Calculated properties

crystal & symmetry & method & result & experiment \\
\hline
rhombohedral ordered BaTe0.5S0.5 & #160 & r²SCAN+rVV10 shifted to the HSE06 gap & refractive index at long wavelengths 2.25; electronic permittivity 5.08; refractive index at 589 nm 2.42; birefringence at long wavelengths 0.079; birefringence at 589 nm 0.098; onset of direct absorption at 1 per μm 2.72 eV & - \\
triclinic C18H20Cl6N2O2Pt & #2 & r²SCAN+rVV10 & mean electron effective mass 1.70 electron masses & - \\
PuI2Cl & Immm & r²SCAN+rVV10 & band centre from the valence band top (filled shells, Cl 3p) -3.45 eV & - \\
triclinic C16H34Cu2N8O2PtS4 & #2 & r²SCAN+rVV10 & mean Bader charge (S) 0.26 e & - \\
CaY2Ge2 & P4/mbm & r²SCAN & interband ε2 (3 eV) 14; interband ε2 (5 eV) 8.3 & - \\
C4H5N3 & Cmc21 & r²SCAN+SOC & valence spin splitting 1 meV; conduction spin splitting 0.00 meV & - \\
orthorhombic Al5Rh3La2 & #72 & r²SCAN & interband ε2 (0.5 eV) 60; interband ε2 (0.75 eV) 44; interband ε2 (1 eV) 37; interband ε2 (1.25 eV) 28; interband ε2 (1.5 eV) 23; interband ε2 (2 eV) 15 & - \\
tetragonal Ni3MnLa2As4 & #115 & r²SCAN & formation energy -0.92 eV per atom & - \\
LaMgGa & P-62m & r²SCAN & colour CIELAB (L*) 83; colour CIELAB (a*) -1; colour CIELAB (b*) 1; colour CIELAB (C*) 1 & - \\
orthorhombic CuTaSi & #62 & r²SCAN & unscreened plasma energy of free electrons 2.27 eV; least unscreened plasma energy over polarisations 2.15 eV; lowest plasmon 20.65 eV; sunlight absorbed by an opaque piece 47 %; daylight through a 10 nm film 25 %; width of hyperbolic range 0.00 eV & - \\
Hf2Ni6Ga & P-3m1 & r²SCAN & nearest neighbours (Ni–Ga) 2.34 Å; nearest neighbours (Hf–Ni) 2.67 Å & - \\
tetragonal Cu2EuKF8 & #97 & r²SCAN+U & volume 13.9 Å³ per atom & - \\
orthorhombic Y2PO & #59 & r²SCAN & states at the Fermi level 0.30 per eV per atom & - \\
orthorhombic InAu6Mg & #38 & r²SCAN & volume 17.8 Å³ per atom & - \\
monoclinic MnCaGe2O7 & #5 & r²SCAN+U & mean spins with what they induce (Mn) 3 μB & - \\
triclinic Y2SiO7C & #2 & r²SCAN & energy above hull 0.0 meV/atom; cohesive energy 6.79 eV/atom; density 4.36 g/cm³ & density 4.47 g/cm³ (iimoriite) \\